Q: What does r2SCAN on HSE06 geometries give for a germanium substitutional on aluminum complexed with a magnesium substitutional on aluminum in AlN (charge +1, spin 1/2, about Cs symmetry, nucleus: Al with 4 N at 1.87 to 1.91 Å, 1.91 Å from the atom with the most spin, mean of 2 alike) (remark: the isotropic part lacks core polarization)?
A: The isotropic hyperfine parameter a for ²⁷Al is -22.2 MHz and the b(²⁷Al) = (A∥ − A_iso)/2 is 0.65 MHz.

Q: What does r2SCAN on HSE06 geometries give for C on O's site next to Y on Al's site in α-Al2O3 (R-3c) (charge -1, spin 1/2, about C1 symmetry, nucleus: Al with 5 O at 1.88 to 2.09 Å and 1 C at 1.96 Å, 1.96 Å from the atom with the most spin) (remark: the isotropic part lacks core polarization)?
A: The isotropic hyperfine parameter a for ²⁷Al is -24.8 MHz and the b(²⁷Al) = (A∥ − A_iso)/2 is 2.12 MHz.